Task: estimate the r²SCAN+rVV10 result for the (100) surface of LaZnNiGe2 (I-4m2) (6.2 Å film).
Answer: surface energy 1.51 J m-2